Compound, Symmetry, System, Functional, Remark, Formation energy [eV]
ScGeSbTe4, #1, "neutral Te vacancy (next to 2 Ge and 3 Sb), 28 atoms per supercell, pure elements as reference", HSE06, doubtful: it includes the strain energy of another functional's geometry, 1.14
InGa5Al2P8, Pm, "neutral Ga vacancy (site 3 of 5), 32-atom cell, from the pure elements", TM, doubtful: it includes the strain energy of another functional's geometry, 4.19